| formula | space group | case | functional | remark | result |
|---|---|---|---|---|---|
| fluorinated bixbyite In2O3(111) surface (10.1 F/nm²) | - | surface F atom (bonded to 2 In; 0.5 Å below the surface's top heavy atom; one of 9 alike) | r2SCAN ΔSCF on r2SCAN+rVV10 geometries | its lab check passed, but had no case like this; one of several forms of this termination | vacuum-referenced F 1s core-level binding energy calibrated against one experimental peak 690.28 eV |
| a-SiO2 with 4.1 F atoms/nm² | - | etch step (*O)2SiF2 + CF2(g) → (*O)SiF2-CF2-*O (CF2 inserting into the Si-O back bond), at a site with one Si that starts bonded to F at 1.56, F at 1.58, O at 1.60 and O at 1.61 Å, whose 1.61 Å bond breaks, 1.45 nm² cell | RPBE//r2SCAN+rVV10 | r2SCAN+rVV10 missed its lab check on barriers; one patch of a glass that a learned potential made; one site of one small amorphous model; the surface is metastable, as it has a lower form | activation energy from the adsorbed state 0.43 eV; transition-state energy relative to the separated reactants 0.84 eV; back-reaction barrier 1.02 eV; E_a,overall (largest value of later-state energy minus earlier-state energy) 0.84 eV |
| amorphous InGaZnO4 generated with a cooling rate of 3 K/ps | - | In atom (bonded to 5 O; 3.37 Å from the defect) at an O vacancy (charge +2; the missing O was bonded to 1 In, 1 Ga and 1 Zn; nearest metals Ga at 2.2 Å, In at 2.3 Å, Zn at 2.3 Å, Zn at 2.7 Å and Zn at 3.2 Å) | DFT-r2SCAN | such values missed their lab check, which had only other elements; a learned potential made the glass | ¹¹⁵In NQCC (C_Q) -189 MHz; electric-field-gradient (EFG) asymmetry η 0.53 |
| the reaction SiI2* → SiI* + I* on Mo(111) | - | - | rev-vdW-DF2 | this method missed its lab check; the path may rise further; only an estimate, as no saddle converged; a reactant or product has no intact minimum; further bonds break past the saddle | E_a from the adsorbed reactant 0.00 eV; transition-state energy relative to the gas-phase reactant -4.08 eV |
| ferroelectric orthorhombic hafnium oxide | - | carbon interstitial | DFT-r2SCAN | - | shortest C–O separation, defect charge +4 1.29 Å; shortest C–O separation, defect charge 0 1.32 Å; shortest C–O separation, defect charge -1 1.39 Å |
| formation of CH3C(O)CHC(CH2)O* + OH* from acac* + O* on the Rh(211) facet | - | acac: acetylacetonate | r2SCAN+rVV10//rev-vdW-DF2 | not checked against measurements; the slab's lower magnetic state isn't used | reaction energy with each species adsorbed separately -0.44 eV |
| dimerized Si(100)-(2×1) surface saturated with one H atom per dimer atom | - | reaction Si-H* + Hf(NMe2)4 → Si-Hf(NMe2)3* + HNMe2 (Hf(NMe2)4 = tetrakis(dimethylamido)hafnium) at a full inhibitor layer of butylphosphonic acid (bound by BuPO3H2 + H* → PC4H10O3* + H2; 5.1 per nm²), less one molecule per cell,, 1.18 nm² cell, gas at 10 Pa | transition-state theory on rev-vdW-DF2//r2SCAN+rVV10 | not checked against measurements; a structure isn't fully relaxed; a surface atom is drawn up, over an unknown barrier; from a constrained structure, not a true saddle; its electronic state is in doubt; other bonds change too; the final products' energy is unknown; with estimated vibrations | log10 of the site-normalized net reaction rate in s⁻¹ at 150 °C, with competing channels neglected -80.8; log10 of the site-normalized net reaction rate in s⁻¹ at 250 °C, with competing channels neglected -66.5; log10 of the site-normalized net reaction rate in s⁻¹ at 350 °C, with competing channels neglected -56.8 |
| Ru | P63/mmc | Ti on Ru's site at the coherent twin boundary on (10-12) | DFT-r2SCAN | not checked against measurements | segregation energy at the smaller site in the fault plane (negative = bound) -0.200 eV; segregation energy at the lowest-energy site near the fault (negative = bound) -0.394 eV |
| 4H-silicon carbide | P6_3mc, #186 | titanium atom occupying a silicon lattice site adjacent to a carbon self-interstitial, 4H polytype, charge -2, Cs symmetry, local vibrational mode: the highest of 2, mainly a stretch of C-C | PBEsol at r2SCAN's lattice | - | harmonic vibrational frequency 1326 cm-1 |
| SiMe3(NMe2) adsorbed on W(110), with half a layer of O in threefold hollows (2×1) | - | coverage 0.88 per nm², intact | vdW-DF2 | not checked against measurements | adsorption energy (negative if bound) -0.69 eV |
| hydroxylated alpha-Al2O3 (0001) carrying 15.3 × 10¹⁴ bridging OH/cm² | - | band of the bend of OH bonded to two Al (the 2nd highest in wavenumber of 3 such; one mode per cell) at the reacting site before the step O-H* + Hf(MeCp)2Me(OMe) → O-Hf(MeCp)2(OMe)* + CH4, 1.4 nm² cell | DFT-PBEsol | not checked against measurements; less sure, as it couples to atoms that were held | per-cell infrared absorption intensity for light polarized normal to the surface 0.1 km/mol |
| elementary step SiBr4* + * → SiBr3* + Br* on tetragonal MoSi2(112) with Si termination | - | - | optB88-vdW//rev-vdW-DF2 | the same calculation in rev-vdW-DF2 missed its lab check | E_a from the adsorbed reactant 0.37 eV; transition-state energy relative to the gas-phase reactant -0.28 eV |
| alpha-silicon nitride | - | oxygen atom occupying a nitrogen lattice site, on the 6c site with 3 Si neighbours at a mean 1.73 Å | DFT-r2SCAN | - | Bader charge on O for defect charge state q = +1 -1.72 e; Bader charge on O for defect charge state q = -1 -1.70 e |